Within PBEsol at r²SCAN's lattice, a substitutional Se impurity next to the O interstitial in Si-I (charge +1, Cs symmetry, local vibrational mode: the highest of 2, an asymmetric Si-O-Si stretch) is found to have a harmonic vibrational frequency (64-site supercell, single k-point) of 1072 cm^-1.